Calculated properties

C8N4H24BrCl [#4] by PBEsol => transverse speed of sound in a polycrystal 1.885 km/s, elastic Debye temperature 302.6 K
VPd5 [Cmmm], (010) surface, 17.1 Å film by PBEsol => work function 4.77 eV